Calculated properties

compound, symmetry, system, functional, remark, result
reaction Ti(CH3)2Cp2* → Ti(cyclo[CCHCHCHCH])(CH3)2(Cp)* + H* on Si-terminated C54-TiSi2(111) precovered with 17.6 Ti per nm², -, 1.82 nm² of surface per periodic cell, RPBE//rev-vdW-DF2, "the program warned about an electronic state; the barrier may be too low, as DFT didn't follow the whole path; the clean surface was searched harder than the layer; it binds differently on the clean surface", "transition-state energy relative to that on the clean surface, both referenced to the gas phase -2.57 eV"
La-doped wurtzite Ga₀.₇₅Sc₀.₂₅N with La on 8.33% of cation sites, -, "stress-free, single Ga₃₂Sc₁₂La₄N₄₈ special quasirandom structure, collective polarization reversal through the hexagonal-BN-like intermediate", LDA, not checked against measurements, "transition-state energy for polarization switching, relative to the initial polar state 236.6 meV per formula unit; energy of the polarization-reversed state with respect to the starting state, for a fixed dopant arrangement 12.7 meV per formula unit; c-axis spontaneous polarization, half the polarization change on switching 114.8 μC/cm²"
monoclinic HfO₂, "P2₁/c, No. 14", "N atom occupying an O lattice site (N(O)), lowest-energy configuration for each charge state", r2SCAN, the supercell may bias an open shell's anisotropy; not checked against measurements, "algebraically smallest eigenvalue of P_ij, the elastic dipole tensor, in the +4 charge state with E_F at the valence-band edge (positive if the crystal expands) 3.0 eV; intermediate principal value of the elastic dipole tensor (positive = expansive) for charge state +4, Fermi level at the VBM 13.5 eV; maximum principal elastic dipole, charge +4, E_F − E_VBM = 0 (positive for expansion) 17.5 eV"
"a-Si:H (10% H, H₁₂Si₁₀₈ cell)", -, "reaction Si-H + H2O → Si-OH + H2 of one molecule with one Si-H bond, averaged over 3 representative bonds", rev-vdW-DF2 on r²SCAN+rVV10 geometries, "barely checked against measurements; a learned potential made the glass; some cells of the glass have a lower form; probably about 0.2 eV too low, to judge by coupled cluster on molecules", reaction barrier measured from the free molecule and the empty glass 1.48 eV
homogeneous gas reaction in which TaBr₅ and BH₃ swap ligands to yield TaHBr₄ and BH₂Br, -, -, collision-limit rate theory on CCSD(T)//ωB97X-D3(BJ), "not checked against measurements; no saddle was found, and the real rate may be far lower", "log10 k_∞ at 100 °C (upper limit, k_∞ in cm³ molecule⁻¹ s⁻¹) -11.6; log10 k_∞ at 200 °C (upper limit, k_∞ in cm³ molecule⁻¹ s⁻¹) -10.8; log10 k_∞ at 300 °C (upper limit, k_∞ in cm³ molecule⁻¹ s⁻¹) -10.3; log10 k_∞ at 400 °C (upper limit, k_∞ in cm³ molecule⁻¹ s⁻¹) -9.9"
lone gold atom on a free-standing one-layer 1H-WS₂ membrane with a small pore of two neighbouring missing S columns, -, -, RPBE on r²SCAN+rVV10 geometries, not checked against measurements, "E_b for penetration through the sheet, from the landing site 3.49 eV"
bare Pt(111) surface, -, "one impact of a neutral 4 eV Xe atom, incidence angle 45° from the surface normal, impact parameters 1.72 and 1.99 Å to two top-layer Pt atoms, slab at 0 K, depth measured from the topmost host atom, positive inward", r²SCAN molecular dynamics, "one trajectory, not a mean", projectile kinetic energy E_k at time 1.3 fs 4.06 eV; projectile kinetic energy E_k at time 27.2 fs 4.09 eV; projectile kinetic energy E_k at time 53.7 fs 4.11 eV; projectile kinetic energy E_k at time 80.2 fs 4.03 eV; projectile kinetic energy E_k at time 107.3 fs 3.62 eV; projectile kinetic energy E_k at time 136.7 fs 2.33 eV
dissociation of adsorbed HCOOH into adsorbed COOH and H on Ir(211), -, -, rev-vdW-DF2, the saddle is mainly another motion than the bond's breaking, transition-state C–H bond length for the bond being broken 1.16 Å; TS imaginary mode frequency with a frozen slab (absolute value) 231 cm-1; net Bader charge of the adsorbate at the transition state -0.27 e; ZPVE correction to the forward barrier height -0.07 eV
InGaZnO₄ in a low-density amorphous state at 4.75 g/cm³, -, "O atom (of a hydroxyl; neighbours In at 2.12 Å (which has 5 O), In at 2.40 Å (5 O); H at 0.979 Å; 0.98 Å from the defect) at interstitial H (charge +1; as a hydroxyl; nearest metals In at 2.6 Å, In at 2.6 Å, In at 3.0 Å, Ga at 3.0 Å and Zn at 3.3 Å), spectrum broadened by 1 eV, photon energies calibrated using the experimental ZnO peak", r²SCAN with half a core hole, such values missed their lab check; a learned potential made the glass, X-ray absorption onset E_onset at the O K edge (0.25 Mb criterion) 532.83 eV; intensity-weighted mean energy of the O K-edge absorption (528–548 eV) 539.53 eV; O K-edge NEXAFS peak position (1st of 2) 534.8 eV; O K-edge photoabsorption peak location (no. 2 of 2) 539.1 eV
Cu-for-Ta substitution in amorphous Ta₄N, -, "mean across local environments, one per site", r2SCAN, a learned potential made the glass, "electrons lost by Cu according to Bader charge analysis -0.59 e; volume assigned to copper by Bader partitioning of the charge density 15.1 Å^3; magnetic moment of the copper atom, m(Cu) 0.0 Bohr magnetons; first-neighbour distance of the Cu atom 2.39 Å"
elementary step TaI₄* + * → TaI₃* + I* on Al₃Ta(110) with Al termination, -, -, harmonic transition-state theory on optB88-vdW//rev-vdW-DF2, the same calculation in rev-vdW-DF2 missed its lab check on barriers, "lg(k_fwd/s⁻¹) at 200 °C 11.1; lg(k_fwd/s⁻¹) at 300 °C 11.3; lg(k_fwd/s⁻¹) at 400 °C 11.5; log10 k_b (s⁻¹ per site, unit coverages) at 300 °C 6.8"
bare W(110) surface, -, "reaction [C2H3O2]* + HfCp(NMe2)3 → NMe2* + [C2H3O2]Hf(C5H5)(NMe2)2* (HfCp(NMe2)3 = (cyclopentadienyl)tris(dimethylamido)hafnium) at a full inhibitor layer of acetic acid (bound by AcOH → C2H3O2* + ½ H2; 7.4 per nm²), cell footprint 1.48 nm²", r²SCAN+rVV10, "not checked against measurements; from a constrained structure, not a true saddle", ΔE_TS (vs. separated reactants) 7.80 eV; activation barrier relative to the adsorbed state 8.41 eV
the gas-phase ligand exchange SiF4 + AlCl3 → SiClF3 + AlCl2F, -, -, PBE0-D3(BJ)//ωB97X-D3(BJ), not checked against measurements; the saddle lies below the separated products, enthalpy barrier at 298 K with respect to the free reactants on the singlet potential energy surface 20.7 kJ/mol
CaF₂, "Fm3̄m, No. 225", "(111) cleavage, fluorite lattice, both fracture surfaces ending in F layers, originally 1.57 Å apart", HSE06 on r²SCAN geometries, not checked against measurements, Griffith work of fracture after relaxation in a 1×1 in-plane cell (both fracture surfaces together) 0.787 J m-2
amorphous Ta2O5 with 4.7 OH per nm², -, "bis(ethylcyclopentadienyl)ruthenium adsorbed on a full inhibitor layer of aniline (bound by aniline + OH* → C6H6N* + H2O; 3.9 per nm²), less one molecule per cell,, 1.27 nm² cell, gas at 10 Pa", transition-state theory on rev-vdW-DF2//r²SCAN+rVV10, not checked against measurements; crowded by its periodic images; one patch of a glass that a learned potential made; the slab has a lower form; with estimated vibrations, "log₁₀ of the equilibrium fractional surface coverage of the undissociated molecule at 250 °C, reactions excluded -8.9"
Be-doped rock-salt MgO (4 Be replacing Mg in 16 formula units), -, "one quasi-random supercell, (111)-oriented film, +2% epitaxial strain, P1 symmetry", r²SCAN+rVV10, not checked against measurements; for one orientation of the dopants, effective number of neighbours coordinating magnesium 5.7; maximum displacement d_max of Mg from its ideal site 0.28 Å; maximum displacement d_max of O from its ideal site 0.30 Å
"gallium zinc oxide (amorphous, 1 Ga per 2 Zn)", -, "Ga atom (neighbours O at 1.87, 1.88 and 1.91 Å; H at 1.52 Å; nearest metal Ga at 3.01 Å; 1.52 Å from the defect) at interstitial H (charge -1; as H on metal; nearest metals Ga at 1.5 Å, Zn at 2.2 Å, Zn at 2.3 Å, Zn at 2.9 Å and Zn at 3.4 Å)", r2SCAN, such values missed their lab check; a learned potential made the glass; usually not the lowest form at this charge, ⁷¹Ga C_Q -28.9 MHz; quadrupolar asymmetry parameter η_Q 0.51
amorphous oxide with a metal composition of In:Ga:Zn = 1:4:1, -, "In atom (neighbours O at 2.07, 2.09, 2.12, 2.19 and 2.20 Å; nearest metal Ga at 3.00 Å; 4.5 Å from the defect) at an O vacancy (charge +1; the missing O was bonded to 3 Ga; nearest metals Ga at 1.7 Å, Ga at 2.1 Å, Ga at 2.4 Å, Ga at 3.4 Å and In at 3.6 Å)", LAK on r²SCAN geometries, a learned potential made the glass; this form is never the stable one in HSE06, N_s↑ − N_s↓ in the atom's PAW sphere 0.001 electrons; atomic p spin population (PAW sphere) 0.000 electrons; d-orbital spin population in the atom's PAW sphere 0.001 electrons
bare Cu(111), -, "reaction [C2H3O2]* + Hf(NMe2)4 → NMe2* + [C2H3O2]Hf(NMe2)3* (Hf(NMe2)4 = tetrakis(dimethylamido)hafnium) at a full inhibitor layer of acetic acid (bound by AcOH → C2H3O2* + ½ H2; 6.7 per nm²), less one molecule per cell,, 1.48 nm² cell", optB88-vdW//r²SCAN+rVV10, not checked against measurements; the top may be a constrained point on the way into the layer, ΔE_TS (vs. separated reactants) -0.56 eV
vacant O site near the boundary between non-crystalline Al₂O₃ and non-crystalline InGaZnO₄, -, "2.4 Å into the amorphous InGaZnO4 from interface 1, total charge +1, reaction: H in the O vacancy → the vacancy + H on a nearby anion", HISS + transition-state theory with a kT/h prefactor, one path at one site in one model; the products have a lower arrangement; not checked against measurements, "log10 k_−1 (k_−1 in s⁻¹, reverse step, ZPE-corrected) at 125 °C -2.2; log10 k_−1 (k_−1 in s⁻¹, reverse step, ZPE-corrected) at 400 °C 4.2"
Al at the grain boundary of a Σ7 (321)[1̄11] symmetric tilt bicrystal of fcc Rh, -, "solute in place of Rh, solute density per area 1.23 nm⁻²", r2SCAN, -, minimum Al-Rh distance 2.44 Å; net Bader charge of the Al solute atom 2.09 e; extra boundary-normal displacement of the grains compared with the clean boundary (positive = expansion) -0.02 Å
Er-doped wurtzite AlN with Er on 4.17% of cation sites, -, "zero pressure, one Al₄₆Er₂N₄₈ SQS", HSE06, -, "static dielectric constant perpendicular to c at fixed strain 8.00; ε_zz (static, z ∥ c) at constant strain 9.55"
Pt₂Al₃, "P3̄m1, No. 164", "vacant Al site (Va(Al)), Al(2d) site", RPBE + defect scattering theory, not checked against measurements, direction-averaged residual resistivity per atomic percent in the dilute limit 12.9 μΩ cm per at.%
C, Fd-3m, "Cu on C's site, charge -1, spin 1, about C2v symmetry, nucleus: C with 4 C at 1.53 to 1.55 Å, 3.97 Å from the atom with the most spin, mean of 4 alike", r²SCAN on HSE06 geometries, in a test radical the isotropic part was over 25% off the all-electron value, "¹³C Fermi contact term a 13.8 MHz; dipolar part of the ¹³C hyperfine interaction, (A∥ − A_iso)/2 1.86 MHz"